With ωB97M-V/SMD//B3LYP-D4 with 12 explicit outer waters, we obtain for the aqueous [Bi(C$_{6}$H$_{4}$O$_{2}$)(OH)(H$_{2}$O)$_{2}$] complex (roughly square pyramidal, singlet, ligand bound by 2 phenolic O; ligand, in any protonation state: catecholate) a net IAO charge on the outer-sphere waters of -0.12 e.
With ωB97M-V/SMD//B3LYP-D4 with 12 explicit outer waters, we obtain for [Sc(SO$_{4}$)$_{2}$(H$_{2}$O)$_{4}$]- in aqueous media (pentagonal bipyramidal, singlet, ligand bound by 3 sulfuryl O; ligand, in any protonation state: sulfate) a net IAO charge on the outer-sphere waters of -0.03 e.
With ωB97M-V/SMD//B3LYP-D4 with 12 explicit outer waters, we obtain for Sn(SO$_{4}$)$_{2}$(H$_{2}$O)$_{2}$²⁻ (aq) (seesaw, singlet, ligand bound by 2 sulfuryl O; ligand, in any protonation state: sulfate) a net IAO charge on the outer-sphere waters of -0.39 e.
With ωB97M-V/SMD//B3LYP-D4 with 12 explicit outer waters, we obtain for aqueous [Co(C3H4N2)(OH)(H2O)4]²⁺ (octahedral, singlet, ligand bound by 1 ring N, protonated at ring N; ligand, in any protonation state: imidazole) a net IAO charge on the outer-sphere waters of 0.53 e.
Calculations on [Cu(C$_{10}$H$_{12}$N$_{2}$O$_{8}$)(OH)]³⁻(aq) (octahedral, doublet, ligand bound by 2 amine N and 3 carboxyl O; ligand, in any protonation state: ethylenediaminetetraacetate) with ωB97M-V/SMD//B3LYP-D4 with 12 explicit outer waters yield a net IAO charge on the outer-sphere waters of -0.92 e.
Calculations on [Cr(C$_{2}$HO$_{4}$)(H$_{2}$O)$_{4}$]2+ in water (octahedral, quartet, ligand bound by 2 carboxyl O, protonated at carboxyl O; ligand, in any protonation state: oxalate) with ωB97M-V/SMD//B3LYP-D4 with 12 explicit outer waters yield a net IAO charge on the outer-sphere waters of 0.88 e.
With ωB97M-V/SMD//B3LYP-D4 with 12 explicit outer waters, we obtain for aqueous [Co(C2H7O7P2)(H2O)4]²⁺ (octahedral, singlet, ligand bound by 2 phosphoryl O, protonated at alcohol O and phosphoryl O ×3; ligand, in any protonation state: 1-hydroxyethane-1,1-diphosphonate) (remark: a species may have a lower form) a net IAO charge on the outer-sphere waters of 0.92 e.